Simulation summary

Compound & Space group & Case & Theory & Remark & Isotropic ⁹¹Zr HFCC [MHz] \\
\hline
monoclinic zirconium dioxide & P2_1/c & hafnium–carbon complex (Hf_Zr–C_O), charge +1, spin 1/2, on the O site with 3 Zr at a mean 2.09 Å, about C1 symmetry, nucleus: Zr with 7 O at 2.07 to 2.25 Å, 3.06 Å from the atom with the most spin & HSE06 hybrid DFT & the isotropic part is numerically unsure by about 3 MHz; the isotropic part lacks core polarization & -5.25 \\